Computed values

zincblende HgTe, uniaxial strain ε = -1% along [110] by GGA-PBEsol => lowest optical phonon frequency at Γ (imaginary shown as negative) 109.7 cm-1
In2Ga2P3Sb in #38 by r²SCAN => lowest optical phonon frequency at Γ (imaginary shown as negative) 36.96 cm-1
CaYSeS in #160, shear strain of +3.6% between the [0001] and [1-100] directions by GGA-PBEsol => lowest optical phonon frequency at Γ (imaginary shown as negative) 150.2 cm-1
Sc2Co2MnFeGe4 in #21 by r²SCAN (remark: not the ground state) => lowest optical phonon frequency at Γ (imaginary shown as negative) 40.48 cm-1
HgAl2 in #225, using the AuAl2 cell parameters by LDA => lowest optical phonon frequency at Γ (imaginary shown as negative) 254.8 cm-1
RbNaTe in #129 by PET-OMat-S (machine-learned potential) => lowest optical phonon frequency at Γ (imaginary shown as negative) 50.95 cm-1, Tr(κL)/3 at 300 K 1.065 W m⁻¹ K⁻¹, phonon thermal conductivity κph in the plane normal to c at 300 K 1.209 W m⁻¹ K⁻¹, phonon thermal conductivity along the c-axis at 300 K 0.777 W m⁻¹ K⁻¹, directionally averaged lattice thermal conductivity at 300 K without isotope scattering 1.072 W m⁻¹ K⁻¹
Heusler ScCu2In in #225 by r²SCAN => lowest optical phonon frequency at Γ (imaginary shown as negative) 116.3 cm-1
Mg2IrCuN2 in #47 by r²SCAN => lowest optical phonon frequency at Γ (imaginary shown as negative) -98.88 cm-1
NiTi martensite by GGA-PBEsol => lowest optical phonon frequency at Γ (imaginary shown as negative) 155.0 cm-1
Ba2OBrI in #12, using the Sr2OBrI cell parameters by r²SCAN+D4 => lowest optical phonon frequency at Γ (imaginary shown as negative) 20.16 cm-1, mean electronic dielectric constant ε∞ 3.486, mean long-wavelength refractive index 1.867
HfIr2Ga in #139, -2.4% biaxial strain parallel to (001) by GGA-PBEsol => lowest optical phonon frequency at Γ (imaginary shown as negative) 123.6 cm-1
HfZrSn in #107 by PET-OMat-S (machine-learned potential) => lowest optical phonon frequency at Γ (imaginary shown as negative) 136.0 cm-1
Na2SnTeO6 in #146 by r²SCAN+D3(BJ)-ATM => lowest optical phonon frequency at Γ (imaginary shown as negative) 147.1 cm-1, mean electronic dielectric constant ε∞ 3.102, mean long-wavelength refractive index 1.761, optical anisotropy Δn (ne − no) -0.195
NaY2AgSe4 in #10, at 4 GPa by r²SCAN => lowest optical phonon frequency at Γ (imaginary shown as negative) 33.91 cm-1, mean electronic dielectric constant ε∞ 6.789, mean long-wavelength refractive index 2.606
Na2CrOCl5 in #8 by HSE => lowest optical phonon frequency at Γ (imaginary shown as negative) 17.36 cm-1
Fr5CuO2Te in #123, -1% biaxial strain parallel to (110) by HISS => lowest optical phonon frequency at Γ (imaginary shown as negative) 26.28 cm-1